DFT results

Ag1 Al3 Li2 O6 (C2/m), under biaxial strain of -2.4% in the (001) plane
functional: DFT-PBE
theoretical smallest direct gap: 3.050 eV

As1 Ga1 P1 Tl1 (Pmm2), +2% [001] uniaxial strain
functional: DFT (LDA)
volume: 24.3 A^3/atom

Mn6IrFeN2 (Fm-3m)
functional: DFT-PBE
remark: doubtful
largest single-site spin moment (m_max): 2.874 Bohr magnetons

HfSn3O8 (Fmm2), at 3 GPa
functional: MACE-MPA-0 (machine-learned potential)
volume: 28.8 A^3/atom